First-principles data

Crystal, Case, Theory, Remark, Result
Sn impurity in a Σ3 [11̄0](112) symmetric tilt boundary of FCC Rh, boundary loaded with 1.41 solute atoms per nm², RPBE, the same calculation in r2SCAN missed its lab check, "most negative segregation energy among the sites, from the most stable site in bulk Rh (negative = attractive) -0.31 eV"
Nb on Ta's site in amorphous Ni50Ta50, mean over sites, r2SCAN, not checked against measurements; a learned potential made the glass; only 1 site gave a value; sites were chosen for an easy hop of the host's atom, binding energy to a neighboring Ta vacancy (positive = attractive) -0.06 eV; E_m into a neighbouring V_Ta 0.08 eV
"hydroxylated β-Ga2O3(010), with 5.8 terminal OH and 5.8 bridging OH per nm²", "reaction O-H* + In(acac)3 → O-In(acac)2* + Hacac (first ligand exchange), 1.37 nm² cell", ωB97M-V//r2SCAN+rVV10, r2SCAN+rVV10 missed its lab check on barriers; the saddle may be that of another motion, "overall reaction barrier, maximum energy rise from any state to a subsequent state, including product desorption 1.55 eV"
HfO₂/GaAs(110) interface with a nearby oxygen vacancy, "interface 1 (HfO₂ on the upper (110) face of GaAs), 0.0 Å into GaAs, bonded to 1 Ga + 1 Hf", HSE06, one site in one model; one charge is only metastable; this method missed its lab check; includes rebonding, ΔQ (+2/0) 12.0 amu^½ Å